DFT results

Q: What does PET-OMat-S (machine-learned potential) give for Zr2Co2Ag (space group Immm) (-0.75% biaxial strain in the (001) plane)?
A: The lowest optical phonon frequency at Γ (imaginary shown as negative) is 106.6 cm-1.

Q: What does DFT-HSE06 give for In₂Al₂N₃P (space group P3m1)?
A: The E_f is -0.42 eV/atom.